Simulation summary

zincblende SiGe, W_Si, ordered compound, not a random alloy, M_tot(q = 0) = 2 μB, M_tot(q = -1) = 1 μB by DFT (r2SCAN) (remark: the same atoms are lower as another defect; the spin is unsure; one charge would lose its carrier to a band) => configuration coordinate displacement ΔQ for the 0/-1 transition 0.79 amu^½ Å, maximum atomic displacement between charge states 0 and -1 0.03 Å
one vanadium atom on an unsupported, defect-free monolayer of 1T-ZrS2 by RPBE on r2SCAN+rVV10 geometries (remark: not checked against measurements; assumes that the spin changes freely) => out-of-plane migration barrier through the layer from the landing site 2.16 eV
bare NiO(100), top Ni atom (originally bonded to 5 O) carrying 2 OCH3 (the surface has 2 H on its O atoms), 1.38 nm² cell by r2SCAN+rVV10 (remark: another spin state is close in energy) => atomic charge of Ni from Bader analysis 1.22 e, combined Bader charge of the ligands -1.30 e, outward displacement of the Ni atom 1.05 Å, shortest bond distance from the Ni atom to the surface 1.98 Å, N_b(Ni–surface), remaining 2
wurtzite AlN co-doped with B (12.5% of cation sites) and Y (12.5% of cation sites), stress-free, single Al36B6Y6N48 special quasirandom structure, collective polarization reversal through the hexagonal-BN-like intermediate by DFT-PBEsol (remark: not checked against measurements) => polarization switching barrier 241.5 meV per formula unit, ΔE(reversed − initial), same dopant site occupancy -14.3 meV per formula unit
the reaction HCO* → CH* + O* on Al-terminated Al3Ti(110) by harmonic transition-state theory on r2SCAN+rVV10//rev-vdW-DF2 (remark: the same calculation in rev-vdW-DF2 missed its lab check on barriers) => log10 of the forward rate coefficient in s⁻¹ at 200 °C 11.4, log10 of the forward rate coefficient in s⁻¹ at 300 °C 11.7, log10 of the forward rate coefficient in s⁻¹ at 400 °C 11.9, base-10 logarithm of the per-site reverse rate constant in s⁻¹ at 300 °C and unit coverages -6.8
β-Si3N4(0001) with 6.0 NH2 and 6.0 NH per nm², band of the antisymmetric N-H stretch of weakly hydrogen-bonded NH2 bonded to Si (one mode per cell) at the reacting site after the step N-H* + SiMe3Cl → N-SiMe3* + HCl, 1.5 nm² cell by rev-vdW-DF2 (remark: the product may have lower forms) => mean internuclear distance r of the bonds taking part in the stretch 1.019 Å
isolated system of one neutral hafnium atom and one neutral lead atom, lowest electronic state found, unrestricted calculation by scalar-relativistic r2SCAN => expectation value of S² at a separation of 0.45 Å 0.00, expectation value of S² at a separation of 0.5 Å 2.01, expectation value of S² at a separation of 0.6 Å 2.06, expectation value of S² at a separation of 0.7 Å 2.02, expectation value of S² at a separation of 0.8 Å 2.01, expectation value of S² at a separation of 0.9 Å 2.01
formation of the HfCl⁻ product ion from gas-phase HfCl(NH2)⁻ by NH2 loss by ωB97M-V//ωB97X-D3(BJ) (remark: not checked against measurements) => dissociation energy at 0 K 4.86 eV